Compound  Space group  Method  States at the Fermi level [per eV per atom]
Ta3V4Sn  P4/mmm  r2SCAN meta-GGA  0.61
ScMnPdPt  F-43m  r2SCAN meta-GGA  0.51
Zr2Co2Ge  C2/c  r2SCAN meta-GGA  0.78
Sr2SnGe  Amm2  r2SCAN meta-GGA  0.32
Y8As3PS3  R-3m  r2SCAN meta-GGA  0.44
Ca3HfPd4  P4/mmm  r2SCAN meta-GGA  0.44
Rh4Ir5  Immm  r2SCAN meta-GGA  0.95
V8CrAl2  C2/m  r2SCAN meta-GGA  0.62
LaMgSn2  I-42m  r2SCAN meta-GGA  0.16
Y7CuS5  Cmcm  r2SCAN meta-GGA  0.52
Pd6Ag5Te  Immm  r2SCAN meta-GGA  0.29
Ti4CuN2  Cmcm  r2SCAN meta-GGA  0.49
Ba4AuIn  C2/c  r2SCAN meta-GGA  0.91
La2AgAl2  C2/m  r2SCAN meta-GGA  0.74
Mg8PdSn2  Immm  r2SCAN meta-GGA  0.29
Ba2CeAcSe4  P2/m  r2SCAN+rVV10  0.59